DFT results

crystal, symmetry, case, experiment, functional, result
B1 barium monosulfide, -, -, -, optB88-vdW, CBM effective mass 0.41 mₑ
Ga3ScAl2N6, P31m, "(10-10) surface plane, 4.8 Å film", -, DFT (PBEsol), E_vac − E_VBM 5.77 eV
rutile molybdenum(IV) oxide, -, -, "formation enthalpy -130 kcal/mol, or -1.879 eV/atom (tetragonal, TiO2 type, 298 K)", DFT (LDA), E_form -2.32 eV per atom
zinc-blende Sn0.5Ge0.5, -, "(110) surface plane, 8.6 Å film, hydrogen-capped", -, DFT (PBE), electron affinity χ 4.01 eV